Compound & Theory & Result \\
\hline
B-on-Si defect in atomic layer 2 (site 2, next to 4 Si atoms) of the Si/amorphous Hf$_{0.50}$Si$_{0.50}$ junction, sample 1 & a tunnelling model on r²SCAN (VASP, relaxed, spin orbit: False) & log₁₀ of the contact resistance-area product in Ω·cm² -9.16 \\
Cu Σ5(210) GB (×2 cell) + S_i (site 1) + Cu vacancy (loose site) & PET-MAD (a learned potential) & segregation energy per defect -0.84 eV; excess volume V$_{ex}$ 1.11 angstrom \\
oxygen adsorbed on +2%-strained Al(111) with a subsurface Ag layer & PET-MAD (a learned potential) & adsorption energy of atomic oxygen at 1/4 monolayer coverage -5.34 eV; E$_{ads}$(O) from 1/4 to 1/2 ML -5.88 eV; incremental adsorption energy of O from 1/2 to 1 ML coverage -6.54 eV; surface-normal vibrational wavenumber of O at 1/4 ML 384 cm⁻¹ \\
Sb-on-Si defect in atomic layer 5 (site 1, next to 4 Si atoms) of the Si/amorphous Co$_{0.50}$Si$_{0.50}$ junction, sample 2 & a tunnelling model on HSE06 (VASP, unrelaxed) & log₁₀ of the contact resistance-area product in Ω·cm² -9.38 \\
atomic oxygen on the Ir monolayer supported on Ta(110) & PET-MAD (a learned potential) & adsorption energy of atomic oxygen at 1/4 monolayer coverage -3.11 eV; E$_{ads}$(O) from 1/4 to 1/2 ML -2.32 eV; incremental adsorption energy of O from 1/2 to 1 ML coverage -1.46 eV; surface-normal vibrational wavenumber of O at 1/4 ML 251 cm⁻¹ \\
barium jump along Si(IV)-O-Si(IV) in amorphous SiO$_{2}$ model A (across bridge 1, Si-O-Si bond angle of 119°) & PET-MAD (a learned potential) & defect formation energy relative to the atom in c-Si -6.66 eV; reaction energy of the hop 2.74 eV \\
a (10-15) grain boundary in Ru with O in hole 1 & r²SCAN (our DFT code, relaxing) & segregation energy per defect -2.19 eV; excess volume V$_{ex}$ 0.432 angstrom; RA product 0.853 fΩ m² \\
N hopping along Si⁰-Si¹⁺-S(for O) at a Si(111)/SiO2 interface, model A (entry 19: Si-Si 2.30 Å, Si-O-Si 135°) & PET-MAD (a learned potential) & defect formation energy relative to the atom in c-Si -1.73 eV; activation energy for migration 2.82 eV \\
Σ5 twist (100) grain boundary in Cu with C in hole 1 and S for its roomy atom & PET-MAD (a learned potential) & segregation energy per defect -0.864 eV; GB energy -0.0469 J/m^2; excess volume V$_{ex}$ 0.779 angstrom \\
O$_{2}$ with 1/2 ML coadsorbed oxygen on an Ir(111)-supported Rh monolayer at -4.5% strain & BEEF-vdW (VASP) & O$_{2}$ dissociation barrier height 0.77 eV; O$_{2}$ dissociative adsorption energy E$_{ads}$ -0.229 eV; Φ before O$_{2}$ adsorption 6.66 eV \\
oxygen adsorbed on -3%-strained Mo(110) with a subsurface Ir layer & PET-MAD (a learned potential) & adsorption energy of atomic oxygen at 1/4 monolayer coverage -5.37 eV; E$_{ads}$(O) from 1/4 to 1/2 ML -4.93 eV; incremental adsorption energy of O from 1/2 to 1 ML coverage -4.23 eV; surface-normal vibrational wavenumber of O at 1/4 ML 492 cm⁻¹ \\
Se for Si in plane 5 (site 1, with 1 Ge and 3 Si as neighbours) at a contact of amorphous Ti0.33(Si,Ge)0.67 on Si0.5Ge0.5, sample 4 & r²SCAN (VASP, relaxed) & segregation energy relative to the bulk -0.0558 eV; change in n-type Schottky barrier height -0.448 eV; extra volume due to the impurity atom 8.41 Å^3 \\
P hopping along Si²⁺-O-Si²⁺ at a thick Si(001)/SiO2 interface, model D (across 19: Si-O-Si 147°) at +0.5% strain & PET-MAD (a learned potential) & defect formation energy relative to the atom in c-Si 3.04 eV; reaction energy of the hop -0.0577 eV \\
(10$\bar{1}$1) ruthenium grain boundary with one C atom in interstitial void 2 and one substituted on the loosely packed Ru site per 3-fold supercell & DFT (r2SCAN) & segregation energy per defect -0.0443 eV; GB energy 0.535 J/m^2; excess volume V$_{ex}$ 0.455 angstrom; RA product 0.5886 fΩ m² \\
O hopping along Si²⁺-NH(for O)-Ge(for Si²⁺) at a Si(001)/SiO2 interface, model A (across 10: Si-O-Si 139°) at +2.5% strain & PET-MAD (a learned potential) & defect formation energy relative to the atom in c-Si 2.58 eV; activation energy for migration 0.254 eV \\
S-doped a-Ti$_{0.50}$(Si,Ge)0.50/Si$_{0.5}$Ge$_{0.5}$ contact (wide-cell sample 1, dopant on Ge site 3 in plane 2, with 2 Ge and 2 Si neighbors) & r²SCAN (VASP, relaxed) & segregation energy relative to the bulk -1.94 eV; change in n-type Schottky barrier height -0.213 eV; extra volume due to the impurity atom -1.30 Å^3 \\